DFT results

[PBEsol] Hg1 Mg2 S4 Zn1 in P3m1, no. 156, neutral missing S atom (next to 1 Hg and 3 Zn), 32-atom supercell, elemental reference states: ΔEf = 2.23 eV
[PET-OMat-S (machine-learned potential)] Ga1 Ir3 Si4 Y2 in P-4m2, no. 115, neutral missing Si atom (site 3 of 3), 30-atom supercell, elemental reference states (remark: doubtful: a label or description may not fit the structure that was computed): ΔEf = 1.23 eV